DFT results

We ran r2SCAN on orthorhombic SrBi$_3$CuS$_6$ (Pmc2$_1$) (remark: without LO-TO splitting) and found that its highest zone-center phonon is 299 cm-1. We ran r2SCAN on orthorhombic Cu$_2$RhF$_6$ (Pnnm) (remark: without LO-TO splitting) and found that its highest zone-center phonon is 503 cm-1. When Ba3Zr2TiO9 (P-3m1) is calculated with r2SCAN (remark: without LO-TO splitting), the highest zone-center phonon is 783 cm-1. We ran r²SCAN+U on monoclinic Ba$_2$Ni(BO$_3$)$_2$ (C2/m) (remark: without LO-TO splitting) and found that its highest zone-center phonon is 1206 cm-1.